Calculated properties

PET-OMAD-S (machine-learned potential) gives a Lu-on-Ca substitution in CaTiSb2 (R3m, #160) (1 in 7) a substitutional energy of 0.24 eV.
DFT (PBEsol) predicts that a neutral Zn monovacancy (site 2 of 5) in ordered Mg0.375Zn0.625O (R3m, #160) (48-atom cell, from the pure elements) has a formation enthalpy of 5.72 eV.
DFT (PBEsol) predicts that SrLa4Se5 (I4/mmm, #139) has a bulk modulus B0 of 70 GPa.
r2SCAN meta-GGA gives the (11-20) surface of Ta3Se4 (P63/m) (10.0 Å film) an average nearest-neighbor distance of 2.530 Å, a film thickness (nucleus to nucleus) of 10.65 Å and a smallest interatomic separation of 2.356 Å.
DFT (PBEsol) predicts that the (010) surface of Rb2ZrCl4Br2 (C2/m) (14.5 Å film) has an EA of 3.76 eV.
r2SCAN meta-GGA gives a P-on-Si substitution (site 2 of 2) in BaSrMg2Si2 (P4mm, #99) (1 in 16) a lattice constant a of 4.588 Å, a length of lattice vector c of 7.676 Å, an average distance from the dopant site to its 4 nearest neighbors of 2.770 Å and a change in average atomic volume of -0.752 %.
DFT (PBEsol) predicts that a Bi-on-Sc substitution in Sc4C3 (I-43d, #220) (1 in 16) has a substitutional energy of 3.96 eV.
r2SCAN-L gives a Ti-on-Zr substitution in Hf3Zr3FeBi2 (P31m, #157) (1 in 9) (remark: doubtful: it includes the strain energy of another functional's geometry) a substitutional energy of 0.37 eV.
HSE06 hybrid DFT predicts that LaPd8In2 (0 1 0) (P-1, #2) (18.5 Å film) has a work function Φ of 4.49 eV.
r2SCAN+rVV10 gives CoPt2Ni3 (0 1 0) (Cm, #8) (3.9 Å film) (remark: doubtful: it includes the strain energy of another functional's geometry) a surface energy γ of 2.54 J/m2.
DFT (PBEsol) predicts that Ru substituting for Sr in Sr2SnO4 (P42/ncm) (1 in 8) has a lattice constant a of 5.745 Å, a length of lattice vector c of 12.37 Å, an average distance from the dopant site to its 7 nearest neighbors of 2.576 Å and a change in average atomic volume of -1.355 %.
DFT-LDA predicts that SrZnBiH (P3m1, #156) has a calculated band gap of 0.31 eV.
PET-MAD-S 1.6 (machine-learned potential) predicts that Sr2CuGa (R3m, #160) has a formation energy of -0.30 eV per atom.
r2SCAN+SOC predicts that Si3CSn2 (0 1 0) (Cm, #8) (5.8 Å film) has a surface energy γ of 1.13 J/m2.
DFT (PBEsol) gives the (001) surface of SmOF (Pnma) (10.2 Å film) an average nearest-neighbor distance of 2.274 Å, a film thickness (nucleus to nucleus) of 9.437 Å and a smallest interatomic separation of 2.197 Å.
HSEsol gives YInGaN3 (0 0 1) (P2_1, #4) (10.6 Å film) an ionization potential (IP) of 4.24 eV.